Simulation summary

Gd6 O12 Te1 (R-3) / SevenNet-l3i5 (machine-learned potential) / volume 14.5 Å³/atom
Bi1 F6 Ni1 Rb1 (P3) / CHGNet 0.3.0 (machine-learned potential) / shear modulus (Hill average) 8.21 GPa / Young's modulus (Hill average) 20.43 GPa / elastic constant C11 33.56 GPa / elastic constant C12 11.39 GPa / elastic constant C13 7.02 GPa / elastic constant C33 14.23 GPa
Al1 B1 Ga3 Sb5 (R3m) / HSE06 / density of states within about 0.2 eV of the Fermi level 0.024 states/eV per atom
Br2 Sn1 (C2/m), under uniaxial strain of +1.5% in the [100] direction / LDA / lowest optical phonon at the zone centre (negative if imaginary) 26.61 cm⁻¹
Ba1 Ir1 Ni1 O6 Sr1 (F-43m) / LDA (remark: doubtful: the cell isn't fully relaxed) / calculated band gap 0.00 eV
Ga7 P4 Sb3 (R3m) / PET-OMAD-S (machine-learned potential) / bulk modulus 63 GPa
Au3 Mg2 Zn3 (Amm2) / PET-MAD-S 1.6 (machine-learned potential) (remark: without LO-TO splitting) / highest zone-center phonon 305 cm-1
Hg1 Pb1 S2 (P-4m2), under an applied pressure of 2 GPa / r2SCAN (remark: without LO-TO splitting) / highest zone-center phonon 266 cm-1
Cd3 Mg1 Se6 Zn2 (P3m1) / PET-OMat-S (machine-learned potential) / formation energy -0.74 eV/atom
ordered Rb0.5Na0.5AlSi (P4mm) / HSE06 / calculated band gap 0.00 eV
Au1 Sn1 Zn1 Zr1 (Pmmm) / PBEsol / density of states within about 0.2 eV of the Fermi level 0.353 states/eV per atom / mean Fermi velocity 6.240 10⁵ m/s / shear modulus (Hill average) 53.74 GPa / Young's modulus (Hill average) 140.5 GPa / Drude plasma energy (mean over directions) 4.726 eV / resistivity times mean free path, ρλ (mean over directions) 15.94 10⁻¹⁶ Ω m²
As2 P1 Sc6 Se3 (C2/m), +2.4% strain along the [100] axis, no transverse cell relaxation / HSE03 / calculated band gap 0.00 eV